## HfZrSnN in P-6m2, neutral Sn-on-Zr antisite (SnZr), 32-atom cell, μ_i = μ_i(pure element)
SG4 results
remark: doubtful: it includes the strain energy of another functional's geometry
E_f: 3.8 eV

## Pd5AuCu2 in I4/mmm, neutral C interstitial, 32-atom cell, from the pure elements
r2SCAN+rVV10+SOC results
E_f: 1.3 eV

## MnHfF6 in Fm-3m, neutral Hf-on-Mn antisite (HfMn), 32-atom cell, μ_i = μ_i(pure element)
DFT (PBEsol) results
E_f: 0.4 eV

## Co3NiP4 in Pm, neutral P vacancy (VP) (next to 4 Co and 2 Ni), 32-atom cell, μ_i = μ_i(pure element)
SOGGA results
remark: doubtful: it includes the strain energy of another functional's geometry
E_f: 1.4 eV

## La2CoCrO6 in R-3, neutral Cr vacancy (VCr), 40-atom cell, μ_i = μ_i(pure element)
DFT (PBEsol) results
E_f: 4.1 eV

## SrMgAl3 in I-4m2, neutral Mg interstitial (Mg_i), 45-atom cell, μ_i = μ_i(pure element)
DFT (PBEsol) results
remark: doubtful
E_f: 1.9 eV

## Ti3PtSi4 in Pm, neutral Ti vacancy (VTi) (site 2 of 3), 32-atom cell, μ_i = μ_i(pure element)
DFT (PBEsol) results
E_f: 1.9 eV

## Pt3Sn2 in Cmcm, neutral Pt vacancy (VPt) (9-fold site), 30-atom cell, Pt-rich growth conditions
r2SCAN+D3(BJ)-ATM results
E_f: 1.0 eV

## Mn7P4 in P-6m2, neutral C interstitial (C_i), 33-atom cell, P-rich growth conditions
DFT (r2SCAN) results
remark: doubtful
E_f: 2.0 eV

## Mn2Co3Ni3 in P4mm, neutral Ni vacancy (next to 4 Co, 4 Mn and 4 Ni), 32-atom cell, from the pure elements
PET-OMat-S (machine-learned potential) results
E_f: 1.9 eV

## TiAg2Cu3Al4 in Cm, neutral B interstitial (B_i), 30-atom cell, μ_i = μ_i(pure element)
DFT (PBEsol) results
E_f: 1.1 eV

## In2GaPSb2 in P3m1, neutral P-on-In antisite (PIn) (next to 3 P and 1 Sb), 24-atom cell, μ_i = μ_i(pure element)
r2SCAN+D3(BJ) results
E_f: 2.6 eV

## Nb2CP MAX phase, neutral Nb vacancy (VNb), 32-atom cell, μ_i = μ_i(pure element)
DFT (LDA) results
remark: doubtful: it includes the strain energy of another functional's geometry
E_f: 4.4 eV

## VPt2SSe5, neutral Se vacancy (Vac_Se) (site 5 of 5) in a sheet, 27-atom cell, μ_i = μ_i(pure element)
hybrid DFT (HSE06) results
E_f: 1.3 eV

## K2PbZrTe4 in P2/m, neutral Pb-on-Te antisite (PbTe) (next to 3 K, 1 Pb and 2 Zr), 32-atom cell, μ_i = μ_i(pure element)
DFT (r2SCAN) results
E_f: 2.8 eV

## durangite (NaAlAsO4F), neutral F vacancy (VF), 32-atom cell, μ_i = μ_i(pure element)
DFT (PBEsol) results
remark: doubtful
E_f: 6.4 eV

## Zr4GaGeC2 in P-6m2, neutral C vacancy, 32-atom cell, from the pure elements
BEEF-vdW results
remark: doubtful: it includes the strain energy of another functional's geometry
E_f: 3.1 eV

## W2Ir9Ni in P4/mmm, neutral Ir-on-Ni antisite (IrNi), 48-atom cell, μ_i = μ_i(pure element)
DFT (PBEsol) results
E_f: 0.2 eV

## BaCu2GeS4 in P3121, neutral H interstitial, 24-atom cell, from the pure elements
hybrid DFT (HSE06) results
remark: doubtful: it includes the strain energy of another functional's geometry
E_f: 1.5 eV

## In2Ga3N5 in Cm, neutral N interstitial (N_i), 30-atom cell, μ_i = μ_i(pure element)
MACE-MPA-0 (machine-learned potential) results
E_f: 2.7 eV

## In4Ga3As4Sb3 in Cm, neutral As interstitial, 42-atom cell, from the pure elements
DFT (LDA) results
remark: doubtful: it includes the strain energy of another functional's geometry
E_f: 2.4 eV

## Sc2MnNi2 in C2/m, neutral Mn vacancy (VMn), 30-atom cell, μ_i = μ_i(pure element)
MACE-MPA-0 (machine-learned potential) results
E_f: 1.2 eV

## Cr2TiO4 in Fddd, neutral Cr-on-Ti antisite (CrTi), 28-atom cell, μ_i = μ_i(pure element)
DFT (PBEsol) results
E_f: 3.8 eV

## InAl2B3N6 in Cm, neutral Al vacancy (4-fold site), 36-atom cell, from the pure elements
WC results
remark: doubtful: it includes the strain energy of another functional's geometry
E_f: 7.2 eV

## TiTaCu2Ge4 in P4mm, neutral Ge vacancy (VGe) (next to 4 Ge, 2 Ta and 2 Ti), 32-atom cell, μ_i = μ_i(pure element)
r2SCAN+D3(BJ)-ATM+SOC results
E_f: 1.2 eV

## Al6PAs3Sb2 in P3m1, neutral Sb vacancy (VSb) (site 1 of 2), 48-atom cell, μ_i = μ_i(pure element)
AM05 results
remark: doubtful: it includes the strain energy of another functional's geometry
E_f: 2.7 eV

## BaMgAgGa in R3m, neutral Mg-on-Ag antisite (MgAg), 32-atom cell, μ_i = μ_i(pure element)
DFT (r2SCAN) results
E_f: 0.6 eV

## SnSi3 in P3m1, neutral Sn vacancy (VSn) (site 1 of 3), 36-atom cell, Si-rich growth conditions
DFT (PBEsol) results
E_f: 2.4 eV

## Mg2ScPd3 in P4/mmm, neutral Mg vacancy, 48-atom cell, from the pure elements
DFT (PBEsol) results
E_f: 2.3 eV

## V2NbMoTe8 in Pmm2, neutral V vacancy (site 2 of 2), 24-atom cell, from the pure elements
hybrid DFT (HSE06) results
remark: doubtful: it includes the strain energy of another functional's geometry
E_f: 3.0 eV

## Cd4ZnSe2Te3 in Imm2, neutral Cd vacancy (site 4 of 4), 30-atom cell, from the pure elements
r2SCAN+D4 results
remark: doubtful: it includes the strain energy of another functional's geometry
E_f: 3.3 eV

## RbHg2InTe4 in I222, neutral Te-on-Hg antisite, 32-atom cell, from the pure elements
DFT (r2SCAN) results
remark: doubtful: it includes the strain energy of another functional's geometry
E_f: 1.2 eV